DFT results

When a sheet of rhombohedral ordered In$_{0.5}$Ga$_{0.5}$Se (space group R3m) (4-layer stack) is calculated with r2SCAN+D4 (remark: doubtful), the CBM depth below vacuum is 5.01 eV. We ran r2SCAN on trigonal GaAlBAs$_3$ (space group P3m1) and found that its lattice parameter a is 3.807 Å and its c-axis lattice parameter is 9.463 Å. When trigonal Sb$_2$Ge$_2$Se$_5$ (space group P$\bar{3}$m1) is calculated with PBE+rVV10L, the formation energy from the elements is -0.27 eV/atom. We ran PBE+rVV10L on the (11$\bar{2}$0) surface of beta-molybdenum diboride (9.1 Å thin film) and found that its WF is 4.94 eV.